Q: What does MACE-MPA-0 (machine-learned potential) give for AgSbTi$_2$O$_6$ (R3, #146) (-0.75% biaxial strain in the (0001) plane)?
A: The mean atomic volume is 14.3 Å³ per atom.